First-principles data

At the r2SCAN+rVV10 level, the Mg3W4Mo4B8(001) surface (I-4m2) shows a surface energy of 0.83 J/m2.